{"formula": "cubic diamond (carbon)", "case": "C self-interstitial (Cᵢ), charge +1, spin 1/2, about D2 symmetry, nucleus: C with 4 C at 1.41 to 1.58 Å, 1.41 Å from the atom with the most spin, mean of 4 alike", "xc": "HSE06", "principal ¹³C hyperfine value (smallest in size) [MHz]": 13.5, "principal ¹³C hyperfine value (middle in size) [MHz]": 16.1, "principal ¹³C hyperfine value (largest in size) [MHz]": 25.6, "core-polarization part of the isotropic ¹³C hyperfine coupling [MHz]": -0.20}
{"formula": "silicon", "case": "complex of the H interstitial and a C substitutional (Hᵢ–C_Si), charge 0, spin 1/2, about C3v symmetry, nucleus: C with 1 H at 1.12 Å and 3 Si at 1.97 Å, part of the defect, 3.26 Å from the atom with the most spin", "xc": "HSE06", "principal ¹³C hyperfine value (smallest in size) [MHz]": 76.8, "principal ¹³C hyperfine value (middle in size) [MHz]": 76.8, "principal ¹³C hyperfine value (largest in size) [MHz]": 96.8, "core-polarization part of the isotropic ¹³C hyperfine coupling [MHz]": -5.90}
{"formula": "4H-silicon carbide", "case": "complex of N substituting for C and F substituting for C (NC–FC), 4H polytype, charge +1, spin 1/2, on the hexagonal site of C and the quasi-cubic site of C, about C1 symmetry, nucleus: C with 4 Si at 1.88 to 1.91 Å, 4.87 Å from the atom with the most spin", "xc": "HSE06", "remark": "this charge is never the stable one", "principal ¹³C hyperfine value (smallest in size) [MHz]": 23.1, "principal ¹³C hyperfine value (middle in size) [MHz]": 23.3, "principal ¹³C hyperfine value (largest in size) [MHz]": 33.6, "core-polarization part of the isotropic ¹³C hyperfine coupling [MHz]": -3.28}
{"formula": "beta-Si3N4", "sg": "P63/m", "case": "C on Si's site next to O on N's site, charge 0, spin 1/2, on the N site with 3 Si at a mean 1.73 Å, about Cs symmetry, nucleus: C with 3 N at 1.44 to 1.46 Å, part of the defect and with the most spin", "xc": "HSE06", "principal ¹³C hyperfine value (smallest in size) [MHz]": 128, "principal ¹³C hyperfine value (middle in size) [MHz]": 130, "principal ¹³C hyperfine value (largest in size) [MHz]": 352, "core-polarization part of the isotropic ¹³C hyperfine coupling [MHz]": -87.8}
{"formula": "zinc-blende SiGe", "sg": "F-43m", "case": "C interstitial (Cᵢ), an ordered alloy, charge -1, spin 1/2, about Cs symmetry, nucleus: C with 2 Si at 1.78 Å and 1 Ge at 1.88 Å, part of the defect, 1.88 Å from the atom with the most spin", "xc": "HSE06", "remark": "rough, as it's sensitive to the k-mesh", "principal ¹³C hyperfine value (smallest in size) [MHz]": 0.13, "principal ¹³C hyperfine value (middle in size) [MHz]": 0.43, "principal ¹³C hyperfine value (largest in size) [MHz]": 7.60, "core-polarization part of the isotropic ¹³C hyperfine coupling [MHz]": -1.30}
{"formula": "aluminum nitride", "case": "C interstitial (Cᵢ), charge 0, spin 1, about Cs symmetry, nucleus: C with 1 N at 1.31 Å and 3 Al at 1.91 to 2.27 Å, part of the defect and with the most spin", "xc": "HSE06", "remark": "the ground state is unsure", "principal ¹³C hyperfine value (smallest in size) [MHz]": 16.1, "principal ¹³C hyperfine value (middle in size) [MHz]": -30.9, "principal ¹³C hyperfine value (largest in size) [MHz]": 44.8, "core-polarization part of the isotropic ¹³C hyperfine coupling [MHz]": -45.8}
{"formula": "alpha-quartz SiO2", "sg": "P3221", "case": "C on Si's site next to interstitial Cu, charge +2, spin 1/2, about C1 symmetry, nucleus: C with 3 O at 1.27 to 1.30 Å, part of the defect, 3.39 Å from the atom with the most spin", "xc": "HSE06", "principal ¹³C hyperfine value (smallest in size) [MHz]": -0.45, "principal ¹³C hyperfine value (middle in size) [MHz]": -0.60, "principal ¹³C hyperfine value (largest in size) [MHz]": 0.94, "core-polarization part of the isotropic ¹³C hyperfine coupling [MHz]": 0.01}
{"formula": "hexagonal boron nitride", "case": "C substituting for N (CN), at the measured lattice, charge 0, spin 1/2, about D3h symmetry, nucleus: C with 3 B at 1.51 Å, part of the defect and with the most spin", "xc": "HSE06", "principal ¹³C hyperfine value (smallest in size) [MHz]": -26.2, "principal ¹³C hyperfine value (middle in size) [MHz]": -26.2, "principal ¹³C hyperfine value (largest in size) [MHz]": 138, "core-polarization part of the isotropic ¹³C hyperfine coupling [MHz]": -60.6}